r2SCAN+rVV10 predicts that an indium substitutional on tin (In_Sn) in SnBiSbTe₄ (C2/m, #12) (1 in 6) has a cell length a of 7.578 angstrom, a b-axis lattice constant of 4.370 angstrom, a unit-cell parameter c of 28.05 angstrom, an average distance from the dopant site to its 6 nearest neighbors of 3.124 angstrom and a ΔV/V (per-atom volumes) of -0.737 %.

PBE gives rhombohedral Al₄C₃(101̄1) (R3̄m, #166) (8.7 Å film) an ionization potential (IP) of 4.27 eV.